Crystal	Space group	Functional	Remark	Result
As1 Ba2 N1 Zn1	P21/m, #11	GGA-PBEsol	doubtful	static dielectric constant 27.1
Ir1 Se2	P42/mnm, #136	PET-MAD-S 1.6 (machine-learned potential)	without LO-TO splitting	highest zone-center phonon frequency 310 cm⁻¹
Al2 C3	C2/m, #12	r²SCAN	-	formation energy 0.53 eV per atom
C1 Ge1 Ti2	R3m, #160	PET-OMat-S (machine-learned potential)	-	formation energy -0.80 eV per atom